[r²SCAN+U] VTl2F6 in C2/m, monoclinic: effective mass of holes at an angle of 4° to [10−1] = 4.3 m_0, hole mass 22° off the c-axis = 13 m_0, hole effective mass along b = 14 m_0
[r²SCAN+rVV10] Li3Tl3MgBr8 in R-3m: m_h* (ab plane) = 2.1 m_0, hole effective mass along the c axis = 0.30 m_0
[r²SCAN+rVV10] K2SmHoTe4 in P2/m: effective mass of holes in the a direction = 0.37 m_0, hole effective mass along b = 0.37 m_0, m_h* (⊥ ab plane) = 2.2 m_0
[DFT (r2SCAN)] PdCsP2O7 in C2, monoclinic: effective mass of holes in the a direction = 10 m_0, hole effective mass along b = 22 m_0
[DFT (r2SCAN)] Cu3Mg(OH)6Cl2 in R-3m: m_h* (ab plane) = 12 m_0, hole effective mass along the c axis = 16 m_0
[r²SCAN+rVV10] C9H4Cl6O4 in P2_1, monoclinic: hole effective mass along b = 12 m_0, effective mass of holes in the a direction = 31 m_0
[DFT (r2SCAN)] alpha-sodium monouranate: hole effective mass along b = 2.5 m_0, hole effective mass along the c axis = 4.1 m_0, effective mass of holes in the a direction = 5.0 m_0
[r²SCAN+rVV10] C9H10N4O3 in P-1, triclinic: effective mass of holes in the a direction = 2.6 m_0
[DFT (r2SCAN)] PdK3H5 in P4/mbm, tetragonal: m_h* (ab plane) = 1.9 m_0, hole effective mass along the c axis = 2.2 m_0
[r²SCAN+U+rVV10] CsCr2Cl6 in P-31m: m_h* (ab plane) = 16 m_0, hole effective mass along the c axis = 11 m_0
[DFT (r2SCAN)] InGeO3 in P-31m, trigonal: m_h* (ab plane) = 1.8 m_0, hole effective mass along the c axis = 0.46 m_0
[r²SCAN+rVV10] C16H12N2O2 in P2_1/c, monoclinic: hole effective mass along b = 1.7 m_0, hole mass 11° off the c-axis = 7.6 m_0, m* of holes at 11° from the normal to (100) = 13 m_0
[DFT (r2SCAN)] BiAgF4 in I4_1md, tetragonal: m_h* (ab plane) = 9.3 m_0
[r²SCAN+rVV10] LuSAt in Pmmn, orthorhombic: effective mass of holes in the a direction = 0.19 m_0, hole effective mass along the c axis = 1.1 m_0, hole effective mass along b = 1.6 m_0
[r²SCAN+rVV10] LiBH4·H2O in P2_1/c, monoclinic: m* of holes at 7° from the normal to (100) = 5.8 m_0, hole effective mass along b = 9.1 m_0, hole mass 7° off the c-axis = 20 m_0
[r²SCAN+rVV10] UPdKSe3 in Cmcm, orthorhombic: effective mass of holes in the a direction = 1.8 m_0, hole effective mass along the c axis = 2.1 m_0, hole effective mass along b = 19 m_0